Simulation summary

tetragonal La2Sb2O4I3Br (No. 107) by MACE-MPA-0+D3(BJ) (machine-learned potential) => lowest q = 0 optical phonon frequency ν_opt (minus sign if imaginary) -132.9 cm-1
hexagonal intermetallic UPt2Al3 (No. 191) by DFT-r2SCAN (remark: not the ground state; doubtful) => lowest q = 0 optical phonon frequency ν_opt (minus sign if imaginary) 102.9 cm-1
rhombohedral Ni2Te3 (nickel telluride) (No. 148) by MACE-MPA-0 (machine-learned potential) => lowest q = 0 optical phonon frequency ν_opt (minus sign if imaginary) 73.21 cm-1
rhombohedral intermetallic CsLiInBi (No. 160) by DFT-r2SCAN => lowest q = 0 optical phonon frequency ν_opt (minus sign if imaginary) 46.27 cm-1
tetragonal intermetallic LaCo2Ga2 (No. 129) by PET-OMat-S (machine-learned potential) => lowest q = 0 optical phonon frequency ν_opt (minus sign if imaginary) 54.54 cm-1
rhombohedral C12H12CrO6 (No. 146), at 1.5 GPa by PET-OMAD-S+D3(BJ) (machine-learned potential) => lowest q = 0 optical phonon frequency ν_opt (minus sign if imaginary) 84.21 cm-1
trigonal intermetallic CoAg4Cu5 (No. 156) by PET-OMat-S (machine-learned potential) => lowest q = 0 optical phonon frequency ν_opt (minus sign if imaginary) 24.67 cm-1
tetragonal LaCuOS (No. 129), on the lattice of LaCuOSe by DFT-PBEsol => lowest q = 0 optical phonon frequency ν_opt (minus sign if imaginary) 46.79 cm-1, mean high-frequency relative permittivity 7.562, static refractive index n(0) averaged over directions 2.750